{"compound": "tetragonal (P4mm) BaTiO3(001) sandwiched between short-circuited Al(001) electrodes", "system": "16 cation planes thick, ending in TiO2 below and BaO above, fcc Al strained to fit the film, started as one domain, polarized toward the top interface, polarity named as it started, at the interface that the polarization points away from", "method": "r2SCAN+rVV10", "remark": "not checked against measurements; the film split into two opposed domains, so its polarization and field are only means; an electrode reconstructed", "O(film)–Al(electrode) contacts per unit interface area [per nm²]": 12.7, "minimum O(film)–Al(electrode) interatomic distance d_min [Å]": 1.88, "average contact length d_avg from oxygen in the film to aluminum in the electrode [Å]": 1.88, "Ti(film)–Al(electrode) contacts per unit interface area [per nm²]": 25.4, "minimum Ti(film)–Al(electrode) interatomic distance d_min [Å]": 2.90, "average contact length d_avg from titanium in the film to aluminum in the electrode [Å]": 2.90}